DFT results

When the recoil ejection of GaBr from the surface of rearranged form of amorphous InGaZnO4 with OH, then modified (OH replaced by Br: 5.2 per nm²) (kick along the outward normal to the group GaBr as a whole with ligands that it shared with its neighbours, which has 4 Ga-O and 1 Br-In bonds to the surface and whose Ga lies 2.33 Å below the highest atom, 1.16 nm² cell at 0 K, one trajectory after a recoil of 16.91 eV, the departing fragment being the kicked atoms with any ligands that hung on them, less any that have broken away) is calculated with r²SCAN molecular dynamics (remark: a learned potential made the glass), the rise of the departing fragment (at 11.8 fs) is 0.54 Å, the rise of the departing fragment (at 23.8 fs) is 1.04 Å, the rise of the departing fragment (at 37.3 fs) is 1.55 Å, the rise of the departing fragment (at 50.8 fs) is 2.02 Å, the rise of the departing fragment (at 65.8 fs) is 2.54 Å and the rise of the departing fragment (at 80.8 fs) is 3.03 Å.
We ran r²SCAN molecular dynamics on the recoil ejection of Cl from the surface of clean Si(100)-p(2×2) buckled-dimer surface after addition of 8.5 Cl atoms per nm² (kick along the outward normal to the Cl atom, which has 1 Cl-Si bond to the surface and is outermost, 1.18 nm² cell at 0 K, one trajectory after a recoil of 4.509 eV, the departing fragment being the kicked atoms with any ligands that hung on them, less any that have broken away) (remark: may be off, as the trajectory didn't conserve energy well) and found that its rise of the departing fragment (at 306.46 fs) is 3.50 Å.